Calculated properties

Al on Si's site next to F on O's site in ZrSiO4 [I41/amd] (charge -1, spin 1/2, about Cs symmetry, nucleus: Al with 3 O at 1.70 to 1.71 Å and 1 F at 1.74 Å, part of the defect, 3.86 Å from the atom with the most spin) was studied in PBEsol on HSE06 geometries, where its Voronoi atomic spin population ρ equals 0.000 electrons.
An O atom (bonded to 2 In and 2 Zn; 3.43 Å from the defect) at an O vacancy (charge +2; the missing O was bonded to 2 In and 1 Zn; nearest metals In at 2.1 Å, Zn at 2.2 Å, In at 2.3 Å, Zn at 2.6 Å and Zn at 3.2 Å) in a-InZnO (In:Zn = 1:2) was studied in DFT-r2SCAN (remark: not checked against measurements; a learned potential made the glass; without the cell's charged background, about 0.2 eV higher per unit of positive charge; with the core hole its sign may differ), where its initial-state oxygen 1s core-electron binding energy minus its mean value in the film without defects equals 0.23 eV and its O 1s BE shift (initial state only, same atom, defective minus pristine) equals -0.02 eV.
Within r²SCAN+rVV10 with PBEsol's Born charges and ε∞, a (110)-oriented SrTiO₃/SrHfO₃ perovskite superlattice (2 then 2 cation planes, unstressed, s.g. Pc, a ≤ b in pseudocubic axes, monodomain, 0 K, at constant strain) (remark: this method missed its lab check; the cell is polar, so this may be a frozen ferroelectric's response; omits the quantum motion that keeps real SrTiO3 non-polar) is found to have an isotropic average of the static dielectric tensor of 46.9, a zero-frequency relative permittivity along the layer normal of 58.1, a static dielectric constant along a of 55.9, a static dielectric tensor component ε_bb of 55.9 and a static permittivity ε_c of 29.1.
Within r²SCAN on HSE06 geometries, N on O's site next to Ti on Hf's site in monoclinic HfO2 [P21/c] (charge 0, spin 1/2, on the O site with 3 Hf at a mean 2.08 Å, about C1 symmetry) (remark: this charge is never the stable one) is found to have a net spin magnetization summed over all Hf sites of 0.00 electrons, a net spin magnetization summed over all N sites of 0.83 electrons, a net spin magnetization summed over all O sites of 0.20 electrons and a net spin magnetization summed over all Ti sites of -0.03 electrons.
Within optB86b-vdW on r²SCAN geometries, vacancy-mediated Sc diffusion in hexagonal WC [P6̄m2] (substitutional on the W site, paired with V_W) (remark: not checked against measurements; may not be converged with the cell's size) is found to have a binding energy of the solute–vacancy pair (positive values mean binding) of 0.65 eV.
solid Rh(C12H15Si)(cod) (C12H15Si has SMILES C[Si](C)(C)[c-]1ccc2ccccc21) (molecular crystal, space group Pbca, 8 formula units per primitive cell, hypothetical packing copied from the Co analogue) was studied in rev-vdW-DF2, where its average Rh–C bond length equals 2.218 Å, its minimum intermolecular H–H distance equals 2.16 Å, its shortest non-bonded C...H distance between molecules equals 2.75 Å and its minimum intermolecular C–C distance equals 3.38 Å.
Nb [Im-3m] (in shear on (110) along [001], other stresses relaxed) was studied in RPBE (remark: the same calculation in r2SCAN missed its lab check; in r2SCAN an instability sets in before the peak), where its ideal shear strength (ISS) taken as the first peak in true stress equals 15.2 GPa.
Within PBE0-D3(BJ) on r²SCAN+rVV10 geometries, the reaction Al-O + HF → Al-F + H-O of one molecule with one Al-O bond in LaAlO₃ (amorphous) (attack on Al in one AlO4 unit, breaking a representative 1.77 Å bond to O with 1 Al and 3 La neighbors at 98°, 101° and 139° to that bond) (remark: a learned potential made the glass; the molecule falls apart with no barrier; the attacked bond doesn't fully break) is found to have a calculated HOMO–LUMO gap of the product cell at Γ of 6.02 eV.
An O atom (bonded to 3 In; 3.65 Å from the defect) at interstitial H (charge -1; as a hydroxyl; nearest metals Zn at 2.6 Å, Ga at 2.7 Å, In at 2.7 Å, In at 2.7 Å and Zn at 3.1 Å) in amorphous 2:1:1 indium-gallium-zinc oxide was studied in LAK on r²SCAN geometries (remark: such values missed their lab check; a learned potential made the glass; it may ionize in a larger cell; metals trap two of the electrons, and in HSE06 such forms are almost never as stable as charge +1), where its ¹⁷O NMR quadrupolar coupling parameter C_Q equals 3.63 MHz.
The reaction O-H* + O-Mg(OH)* → (O)2Mg* + H2O (condensation; following O-H* + MgCp2 → O-Mg(C5H5)* + CpH and then O-Mg(C5H5)* + H2O → O-Mg(OH)* + CpH; the grafted Mg is bonded to one O and two OH of the surface) on a-SiO₂ (4.1 OH/nm²) (simulation box cross-sectional area: 1.45 nm2) was studied in RPBE//r²SCAN+rVV10 (remark: not checked against measurements; one patch of a glass that a learned potential made; the starting surface has a lower form), where its energy of reaction including desorption of the gaseous product equals 0.59 eV, its surface reaction energy before desorption of the gaseous product equals -0.09 eV and its gaseous product desorption energy equals 0.68 eV.
the reaction Rh(acac)(cod)* → Rh(cod)* + acac* on Rh(211) precovered with 5.6 CH3 per nm² (1.78 nm² cell, acac: acetylacetonate, cod: 1,5-cyclooctadiene) was studied in RPBE//rev-vdW-DF2 (remark: the barrier may be too high, as the path starts above the reactants' lowest state; DFT didn't follow the whole path; the top lies below the separated reactants or products), where its transition-state energy referenced to the vapour-phase reactant equals 3.23 eV.
Within B3LYP-D4/C-PCM with no outer waters, aqueous [Au(C2H4NO2)(OH)]⁻ (linear, singlet, ligand bound by 1 amine N; ligand, in any protonation state: glycinate) is found to have a highest normal-mode frequency (harmonic) of 3787 1/cm.
a Ga dangling bond (backed by two As and one O) with Si in place of the Ga near the interface of Al2O3 on Ga-terminated GaAs(001) (d = 0.7 Å into GaAs, measured from interface 1 (Al₂O₃ on the upper, cation-terminated (001) face of GaAs)) was studied in TASK (remark: one site in one model; the same calculation in HSE06 missed its lab check), where its trap energy E_T − E_V for the +1/0 transition, with respect to the GaAs valence band equals 0.56 eV.
the reaction BH2N(C(CH3)(NCH(CH3)2))(CH(CH3)2)* → BHN(C(CH3)(NCH(CH3)2))(CH(CH3)2)* + H* on Cu(111) was studied in harmonic transition-state theory on optB88-vdW//rev-vdW-DF2 (remark: the same calculation in rev-vdW-DF2 missed its lab check on barriers), where its log10 of the reaction probability per gas-surface collision at 300 °C equals -2.1.
Within r²SCAN+rVV10//rev-vdW-DF2, the reaction ZrF₄(gas) + 4 SiH₂Cl₂(gas) ⟶ ZrSi₂(solid) + 2 SiF₂(gas) + 8 HCl(gas) (remark: this method missed its lab check, putting depositions too far uphill) is found to have a ΔE_el for the reaction of 9.12 eV, a reaction Gibbs energy at 200 °C with all gaseous species at partial pressures of 1 bar of 5.89 eV, a reaction Gibbs energy at 300 °C with all gaseous species at partial pressures of 1 bar of 5.26 eV and a reaction Gibbs energy at 400 °C with all gaseous species at partial pressures of 1 bar of 4.63 eV.
Within harmonic transition-state theory on optB88-vdW//rev-vdW-DF2, the reaction HI* → H* + I* on Al-terminated γ-TiAl(110) precovered with 7.3 I per nm² (slab area 1.37 × 10⁻¹⁴ cm² per cell) (remark: the same calculation in rev-vdW-DF2 missed its lab check on clean surfaces' barriers; the surface itself rearranges; the layer rearranges into a lower form than its reference; the layer has a lower arrangement that the search missed; counts from the reactant's rearranged layer; the search may have missed a lower arrangement of the layer; may include a further rebuilding of the surface) is found to have a decadic logarithm of the forward rate coefficient in s⁻¹ at 200 °C of 8.0, a decadic logarithm of the forward rate coefficient in s⁻¹ at 300 °C of 8.8 and a decadic logarithm of the forward rate coefficient in s⁻¹ at 400 °C of 9.4.
A Si atom (in ClH2Si; bonded to 2 H and Cl, and to O of the surface) of reacted SiH2Cl2 (split into ClH2Si (on O) and Cl (on Al)) on hydroxylated (11̄02)-oriented α-Al₂O₃ slab with 4.1 singly coordinated and 4.1 bridging OH groups per nm² (adsorbed at an areal density of 0.82/nm²) was studied in r²SCAN on r²SCAN+rVV10 geometries (remark: other products may be lower), where its ground-state QTAIM charge of Si equals 2.84 e, its Q_Bader of Si (final state, incl. core-hole charge) equals 2.25 e and its Bader electrons gained by the adsorbate upon core-hole creation (overestimates the charge transfer) equals 0.26.
Cd-substituted wurtzite ZnO (25% cation-site substitution) ((0001)-oriented film at +2% epitaxial strain, biaxial, one Zn₃₆Cd₁₂O₄₈ special quasirandom structure, uniform switching through the hexagonal layered (h-BN-type) phase) was studied in DFT-PBEsol (remark: the same calculation in r2SCAN+rVV10 missed its lab check; real films switch at far lower fields), where its homogeneous-switching coercive field from the path's steepest slope, forward equals 17.9 MV/cm and its intrinsic E_c from the steepest slope of the path (backward) equals 17.9 MV/cm.
Within r²SCAN+rVV10//rev-vdW-DF2, NO adsorbed on the Ru(0001) surface precovered with 2.0 × 10^14 CH₂CHCHCH₂/cm² (slab area 1.02 × 10⁻¹⁴ cm² per cell) (remark: the same calculation in rev-vdW-DF2 missed its lab check on clean surfaces) is found to have an adsorption energy (negative values indicate binding) of -3.02 eV and a weakening of adsorption relative to the clean surface (positive if weaker) of -0.12 eV.
H at an interstitial site in amorphous Ga-Sn-Zn oxide (Ga:Sn:Zn = 1:2:4 at. ratio) (mean value over the sites) was studied in HSE06 (relaxed in HSE06) (remark: a learned potential made the glass; not checked against measurements; leaves out levels buried in the valence band, so may be too shallow), where its filled Kohn-Sham defect level relative to the conduction band minimum, charge -1, as a hydroxyl beside two trapped electrons equals -1.27 eV.
A Li–Mg defect pair (LiGa–MgGa) in GaN (total magnetic moment 1 μB for q = 0 and 2 μB for q = -1, metastable configuration at q = -1) was studied in HISS (remark: a lower electronic state was found; such values missed their lab check), where its Franck–Condon shift d_FC in charge state 0, from the geometry of charge state -1 equals 1.11 eV, its HR factor, q = 0, starting at the q = -1 geometry equals 38, its effective mode energy in charge state 0, one-dimensional 0/-1 configuration coordinate equals 27 meV, its Franck–Condon shift d_FC in charge state -1, from the geometry of charge state 0 equals 1.16 eV, its HR factor, q = -1, starting at the q = 0 geometry equals 37 and its effective mode energy in charge state -1, one-dimensional 0/-1 configuration coordinate equals 29 meV.
NH₂O⁻-mediated Si–Ge bond scission in the SiGe model cluster Si(GeH₃)₃-GeH₃ in water (1 M etchant, 3 more waters treated explicitly, associative channel) was studied in LC-ωPBE-D3(BJ)/SMD//B3LYP-D4 (remark: this method missed its lab check; the change with temperature is unreliable; ωB97M-V's barriers for Ge and SiGe are far above those from measured etch rates), where its log10(k_Eyring/s⁻¹) per bond at 80 °C with 1 mol/L etchant equals -1.6.
An O atom (neighbours Ga at 1.84 Å (which has 4 O), Ga at 1.86 Å (4 O), In at 2.13 Å (5 O); 2.41 Å from the defect) at an O vacancy (charge +2; the missing O was bonded to 2 In and 1 Ga; nearest metals Ga at 2.1 Å, In at 2.2 Å, In at 2.3 Å, In at 3.1 Å and Zn at 3.4 Å) in amorphous 3:1:1 indium-gallium-zinc oxide was studied in LAK on r²SCAN geometries (remark: such values missed their lab check; a learned potential made the glass), where its ¹⁷O NMR quadrupolar coupling parameter C_Q equals 4.85 MHz and its η_Q equals 0.09.
a single Zn adatom on uncoated InP(110) was studied in transition-state theory on PBEsol with r²SCAN+rVV10's prefactor (remark: the same calculation in r2SCAN+rVV10 missed its lab check on barriers; the adatom is metastable, as it's lower once it enters or rearranges the surface), where its site-to-site jump frequency per path along the easiest direction at 25 °C equals 60000 s⁻¹, its site-to-site jump frequency per path along the easiest direction at 100 °C equals 2.1e+06 s⁻¹, its site-to-site jump frequency per path along the easiest direction at 250 °C equals 1.2e+08 s⁻¹ and its site-to-site jump frequency per path along the easiest direction at 400 °C equals 1.2e+09 s⁻¹.
Within detailed balance with unit sticking on r²SCAN+rVV10//rev-vdW-DF2, cyclo[CH₂CH₂CH₂CHCH] adsorbate on the Al-terminated (100) surface of NiAl (remark: the same calculation in rev-vdW-DF2 missed its lab check on binding energies) is found to have a lg(k_des/s⁻¹) at T = 200 °C of -2.5, a lg(k_des/s⁻¹) at T = 300 °C of 1.0 and a lg(k_des/s⁻¹) at T = 400 °C of 3.5.
the gas-phase reaction Ru(chd)(CO)2 + SiH3NHSiH3 → RuH(N(SiH3)2)(chd)(CO)2 (second reactant: a molecular model of an imide bridge; surface modeled: silicon nitride; chd: 1,3-cyclohexadiene) was studied in ωB97M-V//ωB97X-D3(BJ) (remark: not checked against measurements; the new group bends back onto the metal, which a surface may not allow; a species has a lower, rearranged form; an atom bridges the metal and another atom in the product), where its enthalpy of reaction at 298 K equals -33.1 kJ/mol, its reaction Gibbs free energy (T = 100 °C, p = 1 bar) equals 36.9 kJ/mol, its reaction Gibbs free energy (T = 200 °C, p = 1 bar) equals 55.8 kJ/mol, its reaction Gibbs free energy (T = 300 °C, p = 1 bar) equals 74.5 kJ/mol and its reaction Gibbs free energy (T = 400 °C, p = 1 bar) equals 93.1 kJ/mol.
Within DFT-PBEsol, Pca2_1 Hf₀.₅Zr₀.₅O₂:Sr with 3.12% Sr on the cation sublattice and 1.56% compensating plus 3.12% uncompensated V_O on the O sublattice (fully relaxed, one Zr₁₆Hf₁₅SrO₆₁ special quasirandom structure (SQS), single-domain, x_1 along the long axis and x_3 along P, with P referenced to fluorite) (remark: not checked against measurements) is found to have an elastic stiffness constant C11 of 345 GPa, an elastic stiffness constant C22 of 360 GPa, an elastic stiffness constant C33 of 348 GPa, an elastic stiffness constant C23 of 123 GPa, an elastic stiffness constant C13 of 114 GPa and an elastic stiffness constant C12 of 141 GPa.
An H atom (of a hydroxyl; nearest O at 0.969 and 2.29 Å; its O has Zn at 2.06 Å (which has 4 O), In at 2.28 Å (6 O), In at 2.32 Å (5 O)) at interstitial H (charge -1; as a hydroxyl; nearest metals Zn at 2.4 Å, In at 2.6 Å, In at 2.7 Å, In at 3.0 Å and In at 3.3 Å) in amorphous 4:1:1 indium-gallium-zinc oxide was studied in DFT-r2SCAN (remark: such values missed their lab check, which had only other elements; a learned potential made the glass; metals trap two of the electrons, and in HSE06 such forms are almost never as stable as charge +1; includes a lasting rearrangement of the glass), where its ²H C_Q equals 0.292 MHz and its η_Q equals 0.04.
Within DFT-HSE06, Mg on Ti's site next to a vacancy of O in rutile TiO2 [P42/mnm] (charge -1, spin 1/2, about C1 symmetry, nucleus: Ti with 6 O at 1.92 to 2.00 Å, 3.58 Å from the atom with the most spin, mean of 2 alike) (remark: not checked against measurements) is found to have a C_Q(⁴⁷Ti) of -14.8 MHz and a quadrupolar asymmetry parameter η_Q of 0.48.
the reaction Ni(CH2CHCH2)Cp(g) + 3/2 (CH3)3CNH2(g) → Ni(s) + 25/6 CH3CHCH2(g) + 3/2 HCN(g) was studied in rev-vdW-DF2 (remark: this method missed its lab check, putting depositions too far uphill), where its ΔE_el for the reaction equals 2.91 eV, its reaction Gibbs energy at 200 °C with all gaseous species at partial pressures of 1 bar equals -0.18 eV, its reaction Gibbs energy at 300 °C with all gaseous species at partial pressures of 1 bar equals -0.76 eV and its reaction Gibbs energy at 400 °C with all gaseous species at partial pressures of 1 bar equals -1.33 eV.
Within optB88-vdW on rev-vdW-DF2 geometries, an ordered monolayer of the carboxylic acid C3H6O2 (R-COOH → RCOO* + ½ H2, R = ethyl) on clean Pt(111) single-crystal surface (molecular coverage 4.28 nm⁻², 2 per periodic cell) (remark: not checked against measurements) is found to have a grafting energy per molecule from the vapour onto the ungrafted surface (favourable when negative) of -0.56 eV.
Within rev-vdW-DF2//r²SCAN+rVV10, the etch step H2O2(g) → H2O (near the surface, with no covalent bond to it) + O (on the site's neighbour Si and a further Si), with the surface's Si-Si parted (the first reaction of H2O2 near the C-Si back bond of (*Si)2(*SiH)CH; C in place of the reacting Si atom) on (2×1)-reconstructed Si(100) surface with each dimer atom capped by a single H (simulation box with 1.18 nm² in-plane area) (remark: not checked against measurements) is found to have a pre-reaction adsorption energy (negative = favorable) of -0.37 eV and a product energy minus the sum of the isolated reactant energies of -5.26 eV.